DFT results

compound  symmetry  system  functional  remark  result
monoclinic HfO$_2$  -  ($\mathrm{Si_{Hf}}$ + $\mathrm{V_{Hf}}$) complex  DFT-HSE06  Si_Hf–v_Hf can rearrange into a lower defect  metastable (-/2-) double acceptor level above the valence band 1.65 eV; metastable (-/2-) double acceptor level below the conduction band 4.04 eV; metastable (2-/3-) triple acceptor level above the valence band 1.43 eV; metastable (2-/3-) triple acceptor level below the conduction band 4.26 eV
α-Al$_2$O$_3$  R$\bar{3}$c  ($\mathrm{Si_{Al}}$ + $\mathrm{Zr_{Al}}$) complex  DFT-HSE06  -  metastable (2+/+) double donor level above the valence band 5.56 eV; metastable (2+/+) double donor level below the conduction band 2.54 eV; metastable (+/0) donor level above the valence band 5.24 eV; metastable (+/0) donor level below the conduction band 2.86 eV; metastable (0/-) acceptor level above the valence band 7.40 eV; metastable (0/-) acceptor level below the conduction band 0.71 eV